CH4 adsorbed on Si(110)-(1×1)-H with monolayer H termination of the top Si atoms, adsorbed without dissociation, 0.80/nm² / r²SCAN+rVV10 / shortest nonbonded distance from adsorbate C to surface Si 3.92 Å / largest change in C-H bond length on adsorption 0.001 Å
InGaZnO4 in the amorphous phase, O atom (bonded to 2 In, 1 Ga and 1 Zn; 3.96 Å from the defect) at interstitial H (charge +1; as a hydroxyl; nearest metals Ga at 2.4 Å, In at 2.5 Å, In at 2.7 Å, In at 2.9 Å and In at 3.0 Å) / DFT (r2SCAN) (remark: not checked against measurements; a learned potential made the glass; without the cell's charged background, about 0.2 eV higher per unit of positive charge; with the core hole its sign may differ) / initial-state O 1s binding-energy shift (relative to its element's mean in the defect-free film) 0.61 eV / initial-state O 1s binding-energy shift (relative to the same atom without the defect) 0.18 eV
SiH3SiH2 adsorbed on Mo(110) precovered with 6.2 Br per nm², 1.12 nm² cell / r²SCAN+rVV10//rev-vdW-DF2 (remark: the same calculation in rev-vdW-DF2 missed its lab check on clean surfaces; an adsorbed state may be short-lived) / formation energy (against SiH4(g) and H2(g)) -1.50 eV / change in adsorption energy from the clean surface (positive if weaker) 0.97 eV
gas-phase reaction CH3CH2C(O)CHCHCCH → CH2C(O)CHCHCCH + CH3 / RPBE//PBE0-D3(BJ) (remark: not checked against measurements) / reaction enthalpy at 298 K 306.9 kJ/mol